Calculated properties

Within GGA-PBEsol, Zr<sub>2</sub>Ag (space group I4/mmm, no. 139) is found to have a density of electronic states g(E) within roughly 0.2 eV on either side of the Fermi level of 0.639 states/eV per atom and a mean Fermi velocity ⟨v<sub>F</sub>⟩ of 4.195 10⁵ m/s.
BaSb<sub>2</sub> (space group P2<sub>1</sub>/m, no. 11) was studied in GGA-PBE (remark: doubtful), where its density of electronic states g(E) within roughly 0.2 eV on either side of the Fermi level equals 0.130 states/eV per atom.
Within optB88-vdW, ZnSn (space group I-4m2, no. 119) is found to have a density of electronic states g(E) within roughly 0.2 eV on either side of the Fermi level of 0.537 states/eV per atom and a mean Fermi velocity ⟨v<sub>F</sub>⟩ of 11.57 10⁵ m/s.
Within PBEsol+D3, CaBe<sub>2</sub>Ge<sub>2</sub> (space group P4/nmm, no. 129) is found to have a density of electronic states g(E) within roughly 0.2 eV on either side of the Fermi level of 0.161 states/eV per atom.
zinc-blende NiN was studied in GGA-PBE, where its density of electronic states g(E) within roughly 0.2 eV on either side of the Fermi level equals 0.925 states/eV per atom, its mean Fermi velocity ⟨v<sub>F</sub>⟩ equals 4.755 10⁵ m/s, its direction-averaged Drude plasma frequency equals 7.872 eV and its ρ × λ (directional average) equals 4.223 10⁻¹⁶ Ω m².
Ba2FeNbO6 (space group P4/mmm) (+2.4% biaxial strain in the (001) plane) was studied in vdW-DF-C09, where its density of electronic states g(E) within roughly 0.2 eV on either side of the Fermi level equals 0.281 states/eV per atom, its spin polarization ratio near the Fermi energy equals -34.06 % and its maximum spin magnetic moment on a single atom equals 3.348 μ_B.
TiNbSi<sub>2</sub> (space group Pmmm, no. 47) (uniaxially strained by +3% along [010]) was studied in r²SCAN, where its density of electronic states g(E) within roughly 0.2 eV on either side of the Fermi level equals 0.558 states/eV per atom, its mean Fermi velocity ⟨v<sub>F</sub>⟩ equals 4.876 10⁵ m/s, its strain-induced change in total energy equals 6.124 meV per atom and its tension-positive uniaxial stress equals 4.277 GPa.
Ca<sub>2</sub>CdSb (space group Amm2, no. 38) (at the lattice parameters of Ca<sub>2</sub>GaSb) was studied in GGA-PBEsol, where its density of electronic states g(E) within roughly 0.2 eV on either side of the Fermi level equals 0.277 states/eV per atom and its mean Fermi velocity ⟨v<sub>F</sub>⟩ equals 4.602 10⁵ m/s.